DFT results

According to PBE, the MoW2Si6(001) surface [C2/m, No. 12] (slab thickness = 13.4 Å) has a density of states within about 0.2 eV of the Fermi level of 0.422 states/eV per atom.
According to WC, the FeMn(101) surface [P4/mmm, No. 123] (slab thickness = 5.9 Å) (remark: doubtful) has a density of states within about 0.2 eV of the Fermi level of 2.159 states/eV per atom.